Simulation summary

aqueous cleavage of the Si-O bond of Si(OH)F2-OH by OH⁻, 3 extra explicit H2O, [etchant] = 1 M, associative pathway | ωB97M-V/SMD//B3LYP-D4 (remark: this method missed its lab check) | Gibbs energy of the reactant complex relative to the separated reactants (25 °C) -36.2 kJ/mol | Gibbs energy of the first transition state relative to the separated reactants (Si-O forms and H transfer, 25 °C) 19.0 kJ/mol | Gibbs energy of the intermediate relative to the separated reactants (adduct, 25 °C) -56.5 kJ/mol | Gibbs energy of the second transition state relative to the separated reactants (Si-O breaks and 2 H transfers, 25 °C) 17.2 kJ/mol | Gibbs energy of the product complex relative to the separated reactants (25 °C) -56.6 kJ/mol
aqueous cleavage of the Si-O bond of Si(OH)2-O in the ring Si(OH)2O(SiH2O)3 (a cluster model of SiO2) by HF with H3O⁺, microsolvated by 3 additional H2O, c(preassociated etchant) = 1 mol/L, associative path | ωB97M-V/C-PCM//B3LYP-D4 (remark: this method missed its lab check) | Gibbs energy of the reactant complex relative to the separated reactants (25 °C) 27.8 kJ/mol | Gibbs energy of the first transition state relative to the separated reactants (Si-F forms and 3 H transfers, 25 °C) 76.8 kJ/mol | Gibbs energy of the intermediate relative to the separated reactants (adduct, 25 °C) 32.1 kJ/mol | Gibbs energy of the second transition state relative to the separated reactants (Si-O breaks and 2 H transfers, 25 °C) 61.9 kJ/mol | Gibbs energy of the product complex relative to the separated reactants (25 °C) 21.7 kJ/mol
the aqueous cleavage of the Si-O bond of Si(NHSiH3)2(OH)-OSiH3 (a cluster model of silicon oxynitride) by OH⁻, 3 further explicit waters, etchant at 1 mol/L, associative path | r2SCAN-D4/SMD//B3LYP-D4 (remark: this method missed its lab check) | Gibbs energy of the reactant complex relative to the separated reactants (25 °C) -4.5 kJ/mol | Gibbs energy of the first transition state relative to the separated reactants (Si-O forms, 25 °C) 34.2 kJ/mol | Gibbs energy of the intermediate relative to the separated reactants (adduct, 25 °C) 3.4 kJ/mol | Gibbs energy of the second transition state relative to the separated reactants (Si-O breaks, 25 °C) 33.2 kJ/mol | Gibbs energy of the product complex relative to the separated reactants (25 °C) -13.7 kJ/mol
Si–Si bond scission by HF2⁻ in water for the silicon model cluster Si(SiH3)F2–SiH3, 3 extra explicit H2O, [etchant] = 1 M, associative pathway | ωB97M-V/C-PCM//B3LYP-D4 (remark: this method missed its lab check) | Gibbs energy of the reactant complex relative to the separated reactants (25 °C) 14.7 kJ/mol | Gibbs energy of the first intermediate relative to the separated reactants (adduct, 25 °C) 1.5 kJ/mol | Gibbs energy of the second transition state relative to the separated reactants (Si-F forms and H transfer, 25 °C) 36.3 kJ/mol | Gibbs energy of the second intermediate relative to the separated reactants (adduct, 25 °C) 31.0 kJ/mol | Gibbs energy of the third transition state relative to the separated reactants (Si-Si breaks, 25 °C) 66.1 kJ/mol | Gibbs energy of the third intermediate relative to the separated reactants (with the bond broken and a new group on the center, 25 °C) 34.7 kJ/mol
the aqueous cleavage of the Si-O bond of SiF3-OH by acid hydrolysis with H3O⁺, 3 further explicit waters, etchant at 1 mol/L, associative path | ωB97M-V/C-PCM//B3LYP-D4 (remark: this method missed its lab check; probably too high, as the hydronium must stay beside the bond) | Gibbs energy of the reactant complex relative to the separated reactants (25 °C) 38.6 kJ/mol | Gibbs energy of the first transition state relative to the separated reactants (Si-O forms, 25 °C) 65.3 kJ/mol | Gibbs energy of the first intermediate relative to the separated reactants (adduct, 25 °C) 64.9 kJ/mol | Gibbs energy of the second transition state relative to the separated reactants (2 H transfers, 25 °C) 87.4 kJ/mol | Gibbs energy of the second intermediate relative to the separated reactants (adduct, 25 °C) 64.4 kJ/mol | Gibbs energy of the third transition state relative to the separated reactants (Si-O breaks, 25 °C) 66.3 kJ/mol
the aqueous cleavage of the Si-N bond of Si(OH)3-NHCH3 (a cluster model of SiCN) by H3PO4, 3 further explicit waters, etchant at 1 mol/L, associative path | ωB97M-V/SMD//B3LYP-D4 (remark: this method missed its lab check) | Gibbs energy of the reactant complex relative to the separated reactants (25 °C) -17.5 kJ/mol | Gibbs energy of the first transition state relative to the separated reactants (Si-O forms, 25 °C) -5.4 kJ/mol | Gibbs energy of the intermediate relative to the separated reactants (adduct, 25 °C) -39.2 kJ/mol | Gibbs energy of the second transition state relative to the separated reactants (Si-N breaks and H transfer, 25 °C) -9.8 kJ/mol | Gibbs energy of the product complex relative to the separated reactants (25 °C) -80.6 kJ/mol
aqueous-phase H2O2 oxidation of the Si(SiH3)2(OH)-SiH3 cluster model of Si at its Si-Si bond, multistep oxidation in 1 M etchant with 2 extra explicit solvent waters | DLPNO-CCSD(T)/CBS//B3LYP-D4 plus ωB97M-V/SMD solvation (remark: this method missed its lab check) | Gibbs energy of the reactant complex relative to the separated reactants (25 °C) 17.7 kJ/mol | Gibbs energy of the intermediate relative to the separated reactants (adduct, 25 °C) 103.1 kJ/mol | Gibbs energy of the second transition state relative to the separated reactants (Si-O forms, Si-Si breaks, O-O breaks and H transfer, 25 °C) 113.0 kJ/mol | Gibbs energy of the product complex relative to the separated reactants (25 °C) -511.3 kJ/mol
dimer opening by HF2⁻ in water at the Si-Si bond of SiH-Si (silicon cluster model: Si9 cage from Si(100), H-terminated), 3 extra explicit H2O, [etchant] = 1 M, associative pathway | ωB97M-V/C-PCM//B3LYP-D4 (remark: this method missed its lab check) | Gibbs energy of the reactant complex relative to the separated reactants (25 °C) 37.6 kJ/mol | Gibbs energy of the first transition state relative to the separated reactants (Si-F forms, 25 °C) 72.7 kJ/mol | Gibbs energy of the first intermediate relative to the separated reactants (adduct, 25 °C) 62.5 kJ/mol | Gibbs energy of the second intermediate relative to the separated reactants (with the bond broken and a new group on the center, 25 °C) 70.1 kJ/mol | Gibbs energy of the third transition state relative to the separated reactants (H transfer, 25 °C) 79.6 kJ/mol | Gibbs energy of the product complex relative to the separated reactants (25 °C) -54.2 kJ/mol
the aqueous oxidation of the Ga-As bond of Ga(OH)2(H2O)-AsH2 (a cluster model of GaAs) by H2O2, no further explicit waters, etchant at 1 mol/L, multistep oxidation | ωB97M-V/SMD//B3LYP-D4 (remark: this method missed its lab check; includes the metal's uptake of water; the metal may hold too few waters) | Gibbs energy of the reactant complex relative to the separated reactants (25 °C) 14.4 kJ/mol | Gibbs energy of the first transition state relative to the separated reactants (Ga-O forms, Ga-O breaks and H transfer, 25 °C) 66.6 kJ/mol | Gibbs energy of the intermediate relative to the separated reactants (with the bond whole and a new group other than water on the metal, 25 °C) 15.1 kJ/mol | Gibbs energy of the product complex relative to the separated reactants (25 °C) -306.6 kJ/mol
borosilicate glass B-O scission by HF2⁻ (aqueous, cluster model B(OH)2-OSi(OH)3), 3 extra explicit H2O, [etchant] = 1 M, associative pathway | ωB97M-V/SMD//B3LYP-D4 (remark: this method missed its lab check) | Gibbs energy of the reactant complex relative to the separated reactants (25 °C) 1.7 kJ/mol | Gibbs energy of the first transition state relative to the separated reactants (B-F forms and H transfer, 25 °C) 34.0 kJ/mol | Gibbs energy of the first intermediate relative to the separated reactants (adduct, 25 °C) 4.2 kJ/mol | Gibbs energy of the second transition state relative to the separated reactants (H transfer, 25 °C) 15.7 kJ/mol | Gibbs energy of the second intermediate relative to the separated reactants (adduct, 25 °C) 7.5 kJ/mol | Gibbs energy of the third transition state relative to the separated reactants (B-O breaks and H transfer, 25 °C) 33.0 kJ/mol
oxidative attack of ClO⁻ on the Si–Si bond of the Si(OH)3–SiH3 cluster model of Si in water, single-step oxidation in 1 M etchant, 3 extra water molecules treated explicitly | ωB97M-V/C-PCM//B3LYP-D4 (remark: this method missed its lab check) | Gibbs energy of the reactant complex relative to the separated reactants (25 °C) 3.2 kJ/mol | Gibbs energy of the transition state relative to the separated reactants (2 Si-O bonds form, Si-Si breaks and O-Cl breaks, 25 °C) 34.5 kJ/mol | Gibbs energy of the product complex relative to the separated reactants (25 °C) -536.4 kJ/mol
Si-O bond breaking by F⁻(aq) in SiO2 modeled as a Si(OSiH3)2(OCH3)-OSiH3 cluster, 3 extra explicit H2O, [etchant] = 1 M, associative pathway | ωB97M-V/SMD//B3LYP-D4 (remark: this method missed its lab check) | Gibbs energy of the reactant complex relative to the separated reactants (25 °C) 38.5 kJ/mol | Gibbs energy of the intermediate relative to the separated reactants (adduct, 25 °C) 21.0 kJ/mol | Gibbs energy of the second transition state relative to the separated reactants (Si-O breaks, 25 °C) 78.6 kJ/mol | Gibbs energy of the product complex relative to the separated reactants (25 °C) 27.0 kJ/mol